Crystal	Symmetry	System	Method	Remark	Result
Hf3Rh3Ni2B	P-62m, No. 189	neutral B_Ni, 27-atom host supercell, chemical potentials taken from the elemental phases	DFT (r2SCAN)	-	formation energy E_f 0.67 eV
TiVGe	I4/mmm, No. 139	(001)-oriented surface, thickness t = 6.9 Å	v2-sregTM	-	work function Φ 3.62 eV
MgGeAsP	I212121, No. 24	-	PET-OMAD-S (machine-learned potential)	-	θ_D from elastic constants 317.1 K
Mg2MnNi3	P63/mmc, No. 194	(10-10)-oriented surface, thickness t = 4.2 Å	HISS	doubtful	work function Φ 3.48 eV
Rh4Co4Hg4AlGa3	P-43m	-	SOGGA	-	net magnetic moment μ 0.05 μB/atom
Y2Au2ZnHg2	Cm, No. 8	-	hybrid DFT (HSE06)	-	formation energy from the elements -0.61 eV atom⁻¹
CsSrCl3	P4/mbm	(100) surface, 3.9 Å film	HSE06+BSE	-	E_b^exc of the direct-exciton ground state 2.556 eV; energy of the first bright exciton 2.840 eV
Ba2CaPt7B2	C2/m, No. 12	neutral Pt_Ba, 36-atom host supercell, chemical potentials taken from the elemental phases	PET-MAD-S 1.6 (machine-learned potential)	-	formation energy E_f 2.64 eV
In3AlN4	Amm2, No. 38	neutral V_In (site 2 of 2), 32-atom supercell	AM05	-	net spin magnetization integrated over the cell 2.999 μ_B; largest local magnetic moment (spin contribution) 0.630 μ_B
TiW2NbSe8	P-6m2, No. 187	neutral Nb_W, 36-atom host supercell, chemical potentials taken from the elemental phases	MS-B86bl	doubtful: it includes the strain energy of another functional's geometry	formation energy E_f -1.05 eV
InBN2	I-42d, No. 122	(110)-oriented surface, thickness t = 4.8 Å	hybrid DFT (HSE06)	-	ionization potential (IP) 5.19 eV
zinc-blende BeSe	F-43m	Fe substituting for Be, 1 in 27	DFT (LDA)	-	net spin magnetization integrated over the cell 4 μ_B; largest local magnetic moment (spin contribution) 3.015 μ_B
WNi3Zn2	P4/mmm, No. 123	(110)-oriented surface, thickness t = 11.3 Å	DFT (r2SCAN)	-	near-Fermi-level density of states (DOS, window half-width ≈ 0.2 eV) 0.557 states/eV per atom
MgC2	P42/mnm	(100) surface, 3.9 Å film	GW (G0W0@r²SCAN)	-	calculated minimum direct band gap 6.808 eV
Ni2SiO4	Fd-3m, No. 227	Ag_Si, 1 out of 4	DFT-PBEsol	-	net spin magnetization integrated over the cell 12.98 μ_B; largest local magnetic moment (spin contribution) 1.488 μ_B
Sc3Pd2Al3Si	P31m, No. 157	Au_Pd, 1 out of 12	r²SCAN+SOC	-	near-Fermi-level density of states (DOS, window half-width ≈ 0.4 eV) 0.453 states/eV per atom
MgPd4Sn2	R-3m, No. 166	(0001)-oriented surface, thickness t = 7.2 Å	PET-OMAD-S (machine-learned potential)	-	surface energy γ 0.75 J/m²
L10 VRh	-	-	hybrid DFT (HSE06)	-	calculated energy gap 0.00 eV
RuWO5	Amm2	(110) surface, 4.0 Å film	DFT-PBEsol	-	surface energy γ 1.05 J/m²
HfZrTi2S8	C2/m	-	rev-vdW-DF2	doubtful: it includes the strain energy of another functional's geometry	formation energy from the elements -1.57 eV atom⁻¹
TaMoN	P4/nmm, No. 129	Mn_Mo, 1 out of 8	DFT (r2SCAN)	-	near-Fermi-level density of states (DOS, window half-width ≈ 0.4 eV) 0.318 states/eV per atom
LaRhGa4SiGe	P4mm, No. 99	-	BEEF-vdW	-	formation energy from the elements -0.47 eV atom⁻¹
Sr3YPt8	Cm, No. 8	-	DFT (r2SCAN)	-	near-Fermi-level density of states (DOS, window half-width ≈ 0.4 eV) 0.574 states/eV per atom
C40 CrSi2	P6222, No. 180	Co_Si, 1 out of 18	r²SCAN+SOC	-	net spin magnetization integrated over the cell 4.993 μ_B; largest local magnetic moment (spin contribution) 1.408 μ_B; maximum on-site orbital magnetic moment (absolute value) 0.068 μ_B